{"formula": "MgCu2-type Al₂Sc", "case": "DFT-r2SCAN optimised crystal structure", "xc": "HSE06 + Boltzmann transport with a constant mean free path", "remark": "not checked against measurements", "orbital MR (B ⊥ I, Bλ = 100 T nm, three-axis average) [%]": 1.2, "orbital MR (B ⊥ I, Bλ = 1000 T nm, three-axis average) [%]": 41, "longitudinal Lorentz-force magnetoresistance Δρ/ρ0 (three-axis mean, B × mean free path = 100 T nm) [%]": 0.89, "longitudinal Lorentz-force magnetoresistance Δρ/ρ0 (three-axis mean, B × mean free path = 1000 T nm) [%]": 23}
{"formula": "the reaction N(CH3)3* → CH3N(CH2)CH3* + H* on Ir(111)", "xc": "rev-vdW-DF2", "C–H distance in the transition state, breaking bond [Å]": 1.43, "abs(ν_imag) at the TS, rigid slab [cm-1]": 793, "net adsorbate charge at the transition state from Bader analysis [e]": 0.21, "ΔZPE‡ (forward) [eV]": -0.15}
{"formula": "adsorbed Mo(CO)₅ on Mo(110)", "xc": "rev-vdW-DF2", "remark": "this method missed its lab check", "ΔEf [Mo(s), CH₄(g), H₂O(g), H₂(g) reference] [eV]": 4.76}
{"formula": "GaN", "sg": "P6₃mc, no. 186", "case": "wurtzite, (0001)[11̄00] shear under constant 2 GPa hydrostatic tension, other stress components relaxed, stress and strain relative to the hydrostatic state", "xc": "r2SCAN meta-GGA", "lowest vibrational frequency of a small supercell strained 31.5% in shear (rigid translations removed, imaginary shown as negative) [THz]": 1.32}
{"formula": "C-decorated hcp Ru (8 9̄ 1 5)/(4 3̄ 1̄ 1̄5) 86° asymmetric GB", "case": "most stable arrangement found, 1.93 solute atoms per nm²", "xc": "DFT (PBEsol)", "remark": "not checked against measurements", "mean segregation energy per solute atom from the most favorable site in bulk Ru, negative if bound [eV]": -1.62}
{"formula": "zinc-blende GaP", "sg": "F4̄3m, no. 216", "case": "phosphorus interstitial (Pᵢ), charge 0, spin 1/2, about Cs symmetry, nucleus: P with 4 Ga at 2.36 to 2.39 Å, 3.12 Å from the atom with the most spin, mean of 2 alike", "xc": "HSE06 hybrid DFT", "net spin within the atom's Voronoi cell [electrons]": 0.023, "s contribution to the site's PAW-sphere spin magnetisation [electrons]": 0.005, "l = 1 component of the spin population in the atom's PAW sphere [electrons]": 0.010, "Nd↑ − Nd↓ in the atom's PAW sphere [electrons]": 0.001}
{"formula": "Zr(NMe2)4 adsorbed on fluorinated monoclinic HfO2(001), with 7.6 bridging F per nm²", "case": "non-dissociative adsorption, θ = 0.95 nm⁻²", "xc": "r²SCAN+rVV10", "remark": "not checked against measurements; one of several forms of this termination; the surface is metastable, as it has a lower form", "ΔE_ads (negative means binding) [eV]": -3.63}
{"formula": "interstitial N₂ in a-InGaZnO with In:Ga:Zn = 4:1:1", "case": "site: beside a void, form at q = 0: N₂ molecule, metal bonds: none on either N, EC − EF = 0 eV, reference: N₂(g)", "xc": "DD-PBE0", "remark": "a learned potential made the glass; not checked against measurements; without dispersion; one site in one model", "E_form, charge state 0 [eV]": 1.81}
{"formula": "amorphous Al₂O₃ with a surface OH density of 7.2 nm⁻²", "case": "C atom (bonded to H and 2 C) of intact adsorbed hexafluoroacetylacetone (enol), at a coverage of 0.90/nm²", "xc": "HSE06 ΔSCF on r²SCAN+rVV10 geometries", "remark": "its lab check passed, but had no case like this; one small patch, and a learned potential made the glass; the surface is metastable, as it has a lower form; less sure, as electrons probably drifted into a level that the hole pulls down", "BE(C 1s) relative to E_vac of the surface prior to adsorption (single-line experimental calibration) [eV]": 290.63}
{"formula": "gaseous ScCp3", "case": "10 Pa in 100 Pa N₂", "xc": "unimolecular rate theory on ωB97M(2)//PBE0-D3(BJ)", "remark": "the same calculation in ωB97M-V missed its lab check on main-group rates", "log k upper limit (base 10, k in s⁻¹) for total one-step unimolecular decomposition at 100 °C": -22.4, "log k upper limit (base 10, k in s⁻¹) for total one-step unimolecular decomposition at 200 °C": -13.1, "log k upper limit (base 10, k in s⁻¹) for total one-step unimolecular decomposition at 300 °C": -7.1, "log k upper limit (base 10, k in s⁻¹) for total one-step unimolecular decomposition at 400 °C": -2.9, "lower bound on the temperature at which the total one-step unimolecular decomposition rate reaches 0.01 s⁻¹ [°C]": 425}
{"formula": "2H-stacked WS₂ (P63/mmc) in which arsenic substitutes for 1% of the sulfur atoms (impurity density 3.7×10²⁰ cm⁻³)", "case": "bulk layered host at its undoped r2SCAN+rVV10 lattice constants, regularly spaced neutral dopants, without spin-orbit effects", "xc": "r²SCAN on r²SCAN+rVV10 geometries", "remark": "not checked against measurements", "energy of the conduction valley at 0.25 of the way from K to H relative to the band edge (undoped host) [eV]": 0.169, "change on doping in the energy of the conduction valley at 0.25 of the way from K to H relative to the band edge [eV]": 0.004}
{"formula": "H2 adsorbed on Rh(111)", "xc": "optB88-vdW//rev-vdW-DF2", "remark": "the same calculation in rev-vdW-DF2 missed its lab check", "binding energy to the surface (negative if bound) [eV]": -0.39}
{"formula": "amorphous mixed oxide of indium, gallium and zinc in the atomic proportions 2:1:1", "case": "O atom (bonded to 1 In, 1 Ga and 2 Zn; 2.70 Å from the defect) at interstitial H (charge +1; as a hydroxyl; nearest metals Zn at 2.3 Å, Ga at 2.4 Å, Zn at 2.9 Å, Zn at 3.0 Å and In at 3.0 Å)", "xc": "r2SCAN meta-GGA", "remark": "such values missed their lab check; a learned potential made the glass; the structure isn't a minimum in HSE06", "NQCC C_Q for ¹⁷O [MHz]": 1.01, "electric field gradient asymmetry parameter": 0.82}
{"formula": "substitutional F on the O site in amorphous In-Zn-O (In:Zn = 2:1)", "case": "site: O, original bonds: In 2.13/2.17/2.18/2.24 Å, Fermi level: CBM, reference states: ½F₂ and ½O₂", "xc": "DD-PBE0", "remark": "a learned potential made the glass; not checked against measurements; one site in one model", "E_form, charge state +1 [eV]": -1.32}
{"formula": "ceria (CeO₂)", "sg": "Fm3̄m, no. 225", "case": "yttrium atom occupying a cerium lattice site (Y(Ce))", "xc": "DD-RSH-CAM", "shortest Y–O separation, defect charge +3 [Å]": 2.18, "off-centre displacement of the Y atom at charge +3 [Å]": 0.40, "shortest Y–O separation, defect charge +2 [Å]": 2.19, "off-centre displacement of the Y atom at charge +2 [Å]": 0.36, "shortest Y–O separation, defect charge +1 [Å]": 2.25, "off-centre displacement of the Y atom at charge +1 [Å]": 0.26}
{"formula": "hydroxylated wurtzite ZnO(10-10), with 3.0 terminal OH, 3.0 bridging OH and 3.0 H2O per nm²", "case": "band of the bend of OH bonded to three Zn (mixed with the wag of OH2 bonded to Zn; the lower in wavenumber of 2 such; 4 modes per cell), 1.3 nm² cell", "xc": "DFT (PBEsol)", "remark": "such values missed their lab check in r2SCAN+rVV10", "intensity-weighted centroid of the harmonic frequencies [cm-1]": 1049}